DFT results

| formula | space group | system | method | remark | ³¹P Fermi contact hyperfine constant [MHz] | axial hyperfine parameter b of phosphorus-31 (with A∥ = a + 2b) [MHz] |
|---|---|---|---|---|---|---|
| zinc blende gallium phosphide | F4̄3m, #216 | Sn at the P position, charge +1, spin 1, about C3v symmetry, nucleus: P with 4 Ga at 2.35 to 2.36 Å, 7.72 Å from the atom with the most spin, mean of 6 alike | PBEsol on HSE06 geometries | the ground state is unsure; the isotropic part lacks core polarization; in a test radical the isotropic part was over 25% off the all-electron value | 6.25 | 5.06 |